Calculated properties

| crystal | space group | functional | remark | E$_{mix}$ (ref. CaGe$_{2}$O$_{5}$ and MgGe$_{2}$O$_{5}$, both Pbam) [meV per atom] |
|---|---|---|---|---|
| monoclinic MgCa$_{3}$Ge$_{8}$O$_{20}$ | Pm | HSE | doubtful: it includes the strain energy of another functional's geometry | 4.467 |
| orthorhombic MgCaGe$_{4}$O$_{10}$ | Pmc2$_{1}$ | OFR2 | doubtful: it includes the strain energy of another functional's geometry | 7.560 |